1. adlayer of atomic Ru on Ru/Si-terminated CsCl-type RuSi(110), simulation cell of 0.97 nm² in the surface plane: optB88-vdW//rev-vdW-DF2 (remark: not checked against measurements) average formation energy per adsorbed species at 1.0 per square nanometre, referred to solid ruthenium 1.77 eV
2. adlayer of atomic Ti on Si/Ti-terminated C54-TiSi2(131) (axes a < b < c), simulation cell of 1.11 nm² in the surface plane: RPBE//rev-vdW-DF2 (remark: not checked against measurements) average formation energy per adsorbed species at 0.9 per square nanometre, referred to solid titanium 0.27 eV
3. an adlayer of atomic Cl on Si-terminated NiSi2(111), 1.15 nm² cell: rev-vdW-DF2 (remark: not checked against measurements; the surface itself rearranges; may be far too high, as forms that rebuild the surface were set aside) average formation energy per adsorbed species at 12.2 per square nanometre, relative to Cl2 in the gas phase -1.48 eV, average formation energy per adsorbed species at 13.0 per square nanometre, relative to Cl2 in the gas phase -1.31 eV
4. ruthenium (0001) surface with adsorbed CHC, simulation cell of 1.02 nm² in the surface plane: optB88-vdW//rev-vdW-DF2 (remark: at best metastable in rev-vdW-DF2; a forced packing, past saturation) mean formation energy per adsorbate at 10.8 per nm², against CH4(g) and H2(g) 3.50 eV
5. overlayer of atomic oxygen on the Sc/Si-terminated (010) surface of ScSi (lattice parameters c < a < b), simulation cell of 1.16 nm² in the surface plane: RPBE//rev-vdW-DF2 (remark: not checked against measurements; the surface itself rearranges; the program warned about an electronic state) average formation energy per adsorbed species at 14.6 per square nanometre, relative to O2 in the gas phase -3.73 eV
6. layer of O adatoms on Si-terminated IrSi (011) (axes b < a < c), simulation cell of 1.57 nm² in the surface plane: optB88-vdW//rev-vdW-DF2 (remark: not checked against measurements; lies above a mixture of thinner and denser layers in rev-vdW-DF2) average formation energy per adsorbed species at 2.5 per square nanometre, relative to O2 in the gas phase -2.27 eV
7. an adlayer of atomic N on Al-terminated Al3Ta(110), 1.4 nm² cell: rev-vdW-DF2 (remark: not checked against measurements) average formation energy per adsorbed species at 0.7 per square nanometre, relative to N2 in the gas phase -0.85 eV, average formation energy per adsorbed species at 2.2 per square nanometre, relative to N2 in the gas phase -1.00 eV
8. N(CH3)2 adlayer/HfSi(210) (Si-terminated, b < c < a), simulation cell of 1.07 nm² in the surface plane: rev-vdW-DF2 (remark: not checked against measurements; the surface itself rearranges; a forced packing, past saturation) mean formation energy per adsorbate at 7.5 per nm², referenced to CH4(g), NH3(g) and H2(g) 2.51 eV
9. N-adsorbed δ-Ni2Si(100) (Ni termination, axis order b < a < c), simulation cell of 1.05 nm² in the surface plane: RPBE//rev-vdW-DF2 (remark: not checked against measurements; the surface itself rearranges; may be far too high, as forms that rebuild the surface were set aside) average formation energy per adsorbed species at 7.6 per square nanometre, relative to N2 in the gas phase 0.79 eV, average formation energy per adsorbed species at 9.6 per square nanometre, relative to N2 in the gas phase 0.93 eV
10. iridium (211) surface with adsorbed Al(CH3), simulation cell of 1.09 nm² in the surface plane: r2SCAN+rVV10//rev-vdW-DF2 (remark: not checked against measurements) mean formation energy per adsorbate at 9.1 per nm², against Al(s), CH4(g) and H2(g) -1.84 eV, mean formation energy per adsorbate at 11.0 per nm², against Al(s), CH4(g) and H2(g) -1.54 eV
11. layer of F adatoms on Si-terminated PtSi (011) (axes b < a < c), simulation cell of 1.58 nm² in the surface plane: rev-vdW-DF2 (remark: not checked against measurements; the surface itself rearranges; lies above a mixture of thinner and denser layers in rev-vdW-DF2; may be far too high, as forms that rebuild the surface were set aside) average formation energy per adsorbed species at 7.6 per square nanometre, relative to F2 in the gas phase -4.10 eV
12. CH3C/NiAl(110), Al/Ni-terminated surface, simulation cell of 0.94 nm² in the surface plane: rev-vdW-DF2 (remark: not checked against measurements) mean formation energy per adsorbate at 1.1 per nm², against CH4(g) and H2(g) 2.10 eV, mean formation energy per adsorbate at 2.1 per nm², against CH4(g) and H2(g) 2.12 eV, mean formation energy per adsorbate at 3.2 per nm², against CH4(g) and H2(g) 2.15 eV, mean formation energy per adsorbate at 4.3 per nm², against CH4(g) and H2(g) 2.20 eV, mean formation energy per adsorbate at 5.3 per nm², against CH4(g) and H2(g) 2.18 eV, mean formation energy per adsorbate at 6.4 per nm², against CH4(g) and H2(g) 2.20 eV
13. Si-terminated hexagonal MoSi2(10-11) surface with a layer of adsorbed C atoms, simulation cell of 1.07 nm² in the surface plane: rev-vdW-DF2 (remark: not checked against measurements; the surface itself rearranges; lies above a mixture of thinner and denser layers in rev-vdW-DF2) mean formation energy per adsorbate at 9.4 per nm², against CH4(g) and H2(g) 2.20 eV
14. C adatom layer on the Al-terminated (001) face of the θ phase, CuAl2, simulation cell of 1.46 nm² in the surface plane: RPBE//rev-vdW-DF2 (remark: not checked against measurements; lies above a mixture of thinner and denser layers in rev-vdW-DF2) mean formation energy per adsorbate at 2.7 per nm², against CH4(g) and H2(g) 2.38 eV
15. C2H5/RhAl(110), Al/Rh-terminated surface, simulation cell of 1.01 nm² in the surface plane: r2SCAN+rVV10//rev-vdW-DF2 (remark: not checked against measurements; a forced packing, past saturation) mean formation energy per adsorbate at 9.9 per nm², against CH4(g) and H2(g) 2.36 eV
16. adsorbed layer of CN on Si-terminated Mo3Si(110), simulation cell of 1.35 nm² in the surface plane: optB88-vdW//rev-vdW-DF2 (remark: not checked against measurements; the surface itself rearranges; at best metastable in rev-vdW-DF2) mean formation energy per adsorbate at 11.8 per nm², referenced to CH4(g), NH3(g) and H2(g) 2.74 eV, mean formation energy per adsorbate at 12.6 per nm², referenced to CH4(g), NH3(g) and H2(g) 2.78 eV, mean formation energy per adsorbate at 14.8 per nm², referenced to CH4(g), NH3(g) and H2(g) 3.02 eV
17. an adlayer of atomic H on Hf/N-terminated HfN(100), 1.03 nm² cell: r2SCAN+rVV10//rev-vdW-DF2 (remark: not checked against measurements; the program warned about an electronic state) average formation energy per adsorbed species at 17.5 per square nanometre, relative to H2 in the gas phase -0.34 eV, average formation energy per adsorbed species at 19.5 per square nanometre, relative to H2 in the gas phase -0.33 eV, average formation energy per adsorbed species at 23.4 per square nanometre, relative to H2 in the gas phase -0.24 eV
18. an adlayer of acac on Al/Sc-terminated Al3Sc(111), 2.03 nm² cell, acac: acetylacetonate: r2SCAN+rVV10//rev-vdW-DF2 (remark: not checked against measurements) mean formation energy per adsorbate at 0.5 per nm², referenced to CH4(g), H2O(g) and H2(g) 3.48 eV, mean formation energy per adsorbate at 1.0 per nm², referenced to CH4(g), H2O(g) and H2(g) 3.51 eV, mean formation energy per adsorbate at 1.5 per nm², referenced to CH4(g), H2O(g) and H2(g) 3.56 eV, mean formation energy per adsorbate at 2.0 per nm², referenced to CH4(g), H2O(g) and H2(g) 3.59 eV, mean formation energy per adsorbate at 2.5 per nm², referenced to CH4(g), H2O(g) and H2(g) 3.70 eV, mean formation energy per adsorbate at 3.0 per nm², referenced to CH4(g), H2O(g) and H2(g) 3.85 eV
19. adlayer of MoCp on Mo(111), simulation cell of 1.55 nm² in the surface plane: rev-vdW-DF2 (remark: not checked against measurements; at best metastable in rev-vdW-DF2; a forced packing, past saturation; lies above a mixture of thinner and denser layers in rev-vdW-DF2) mean formation energy per adsorbate at 5.2 per nm², against Mo(s), CH4(g) and H2(g) 5.36 eV
20. adsorbed layer of SiH3 on Si-terminated NbSi2(10-12), simulation cell of 1.53 nm² in the surface plane: RPBE//rev-vdW-DF2 (remark: not checked against measurements; at best metastable in rev-vdW-DF2) mean formation energy per adsorbate at 9.8 per nm², against SiH4(g) and H2(g) 0.50 eV
21. adsorbed layer of CH3O on Al-terminated Al3Ti(110), simulation cell of 1.4 nm² in the surface plane: r2SCAN+rVV10//rev-vdW-DF2 (remark: not checked against measurements) mean formation energy per adsorbate at 0.7 per nm², referenced to CH4(g), H2O(g) and H2(g) -0.23 eV, mean formation energy per adsorbate at 2.9 per nm², referenced to CH4(g), H2O(g) and H2(g) -0.33 eV, mean formation energy per adsorbate at 4.3 per nm², referenced to CH4(g), H2O(g) and H2(g) -0.28 eV, mean formation energy per adsorbate at 5.7 per nm², referenced to CH4(g), H2O(g) and H2(g) -0.25 eV, mean formation energy per adsorbate at 7.1 per nm², referenced to CH4(g), H2O(g) and H2(g) -0.21 eV
22. C-covered CoSi2(111) surface with Si termination (atomic C adlayer), simulation cell of 1.12 nm² in the surface plane: RPBE//rev-vdW-DF2 (remark: not checked against measurements; the surface itself rearranges) mean formation energy per adsorbate at 0.9 per nm², against CH4(g) and H2(g) 3.20 eV, mean formation energy per adsorbate at 9.9 per nm², against CH4(g) and H2(g) 2.79 eV, mean formation energy per adsorbate at 13.5 per nm², against CH4(g) and H2(g) 2.90 eV
23. CN/CoSi(100), Co/Si-terminated surface, simulation cell of 1.17 nm² in the surface plane: RPBE//rev-vdW-DF2 (remark: not checked against measurements; the surface itself rearranges; at best metastable in rev-vdW-DF2; may be far too high, as forms that rebuild the surface were set aside) mean formation energy per adsorbate at 11.9 per nm², referenced to CH4(g), NH3(g) and H2(g) 3.63 eV
24. an adlayer of CH2CHCH2 on Pt(111), 1.29 nm² cell: rev-vdW-DF2 mean formation energy per adsorbate at 0.8 per nm², against CH4(g) and H2(g) 1.64 eV, mean formation energy per adsorbate at 1.6 per nm², against CH4(g) and H2(g) 1.70 eV, mean formation energy per adsorbate at 2.3 per nm², against CH4(g) and H2(g) 1.75 eV, mean formation energy per adsorbate at 3.1 per nm², against CH4(g) and H2(g) 1.81 eV, mean formation energy per adsorbate at 3.9 per nm², against CH4(g) and H2(g) 1.96 eV, mean formation energy per adsorbate at 4.7 per nm², against CH4(g) and H2(g) 2.24 eV